Simulation summary

DFT (PBEsol) run on PbTaS2 in P63/mmc finished: energy of formation = -0.96 eV/atom
MACE-MPA-0 (machine-learned potential) run on Ba6AgIn in P-6m2 finished: energy of formation = -0.06 eV/atom
r2SCAN+D3(BJ) run on In4S3Te3 in C2/m finished: energy of formation = -0.51 eV/atom
optB88-vdW run on ScGaO3 in C2/m (remark: doubtful: it includes the strain energy of another functional's geometry) finished: energy of formation = -2.89 eV/atom
DFT (PBEsol) run on ordered In0.25Ga0.75As0.5Sb0.5 in Cmm2 (remark: doubtful: it includes the strain energy of another functional's geometry) finished: energy of formation = -0.14 eV/atom
DFT (PBEsol) run on Sn4RuIn in I4/mcm (remark: doubtful: it includes the strain energy of another functional's geometry) finished: energy of formation = -0.06 eV/atom
DFT (PBEsol) run on wurtzite gallium(III) arsenide finished: energy of formation = -0.30 eV/atom; vs observed: GaAs (F-43m): formation enthalpy -17 kcal/mol (298 K)
PBE+U run on PdEu4Ge12 in I4/mmm finished: energy of formation = -0.34 eV/atom
PET-MAD-S 1.6 (machine-learned potential) run on ordered Ba0.5Ca0.5FCl in R-3m finished: energy of formation = -3.25 eV/atom
SevenNet-0 (machine-learned potential) run on NiHfGe2 in Pmn21 finished: energy of formation = -0.44 eV/atom
DFT (PBEsol) run on dichromium trisulfide in R-3 (remark: doubtful: it includes the strain energy of another functional's geometry) finished: energy of formation = -0.73 eV/atom; vs observed: Cr2S3 (phase not stated): formation enthalpy -110 kcal/mol, or -0.954 eV/atom (298 K)
PET-MAD-S 1.6 (machine-learned potential) run on CaSrAsBr in P4/mmm finished: energy of formation = -1.78 eV/atom
DFT (PBE) run on PbRb2SeSO6 in R-3m finished: energy of formation = -1.31 eV/atom
DFT (PBE) run on PbHfO3 in Amm2 finished: energy of formation = -2.58 eV/atom
DFT (PBEsol) run on ordered Mg0.2Hg0.8S in I-4m2 finished: energy of formation = -0.44 eV/atom
DFT (r2SCAN) run on PbGeSi4N8 in Pm finished: energy of formation = -0.59 eV/atom